{"compound": "CeCmO4", "space_group": "P4/mmm", "method": "r2SCAN meta-GGA", "density [g/cm³]": 9.44, "energy above competing phases [meV/atom]": 9, "cohesive energy [eV/atom]": 6.55}
{"compound": "tetragonal BaPdPtTlIn", "space_group": "P4/nmm, tetragonal", "system": "(100) surface", "method": "r2SCAN meta-GGA", "work function [eV]": 3.5}
{"compound": "monoclinic K2ZnZrSe4", "space_group": "Cm, monoclinic", "method": "r2SCAN+rVV10", "volume [Å³/atom]": 26}
{"compound": "Hf10SnO21", "space_group": "P-1", "method": "r2SCAN meta-GGA", "mean surface energy of the equilibrium shape [J/m²]": 0.52, "share of the equilibrium shape on its main form of face [%]": 75, "flatness of the equilibrium shape": 5.47, "elongation of the equilibrium shape": 1.13, "sphericity of the equilibrium shape": 0.56, "formation energy of a 5 nm particle [eV per atom]": -3.536}
{"compound": "Ga-jadeite (NaGaSi2O6)", "method": "HSE06 hybrid DFT", "calculated least direct gap [eV]": 6.56}
{"compound": "monoclinic Ge3Mo2O12", "space_group": "P21/c, monoclinic", "system": "(100) surface", "method": "r2SCAN+rVV10", "semilocal ionisation energy [eV]": 8.03, "semilocal electron affinity [eV]": 6.68}
{"compound": "Hg2Nb2O7", "space_group": "Ima2", "method": "r2SCAN meta-GGA", "magnetic moment [μB/atom]": 0.0}
{"compound": "monoclinic Zr11C8", "space_group": "C2/m, monoclinic", "system": "interstitial He atom (He_i)", "method": "r2SCAN meta-GGA", "binding energy of one added He atom [eV]": -0.61, "volume that one added He atom takes up [Å³]": 1.9, "change of the cell's net moment with one He atom added [μB]": -0.07}